Computed values

At the r²SCAN+U level, NiCo(PO₄)₂ (#11) shows a first-order pressure coefficient of the electronic gap of 27.8 meV/GPa, a theoretical band-gap deformation potential dE_g/d ln V of -1.95 eV, a theoretical derivative of the smallest direct gap with respect to ln V of -2.01 eV, a volume scaling exponent of the magnetic moment of 0.42 and a bulk modulus of 69.9 GPa.
At the DFT (r2SCAN) level, CsMgAsO4·6H2O (F-43m) shows a first-order pressure coefficient of the electronic gap of 94.1 meV/GPa, a theoretical band-gap deformation potential dE_g/d ln V of -4.44 eV, a theoretical derivative of the smallest direct gap with respect to ln V of -4.95 eV and a bulk modulus of 47.2 GPa.
According to DFT (r2SCAN), Lu3ScO6 (R-3) has a first-order pressure coefficient of the electronic gap of 22.6 meV/GPa, a theoretical band-gap deformation potential dE_g/d ln V of -3.78 eV, a theoretical derivative of the smallest direct gap with respect to ln V of -3.78 eV and a bulk modulus of 167 GPa.
According to r²SCAN+rVV10, RbCuCl3 (C2/c) has a first-order pressure coefficient of the electronic gap of -107 meV/GPa, a theoretical band-gap deformation potential dE_g/d ln V of 2.05 eV, a theoretical derivative of the smallest direct gap with respect to ln V of 1.90 eV, a volume scaling exponent of the magnetic moment of 0.19 and a bulk modulus of 19.2 GPa.